Computed values

Q: What does DFT (PBEsol) give for GaAl3N4 (space group P3m1) (-0.5% biaxial strain in the (0001) plane)?
A: The static dielectric constant is 8.9.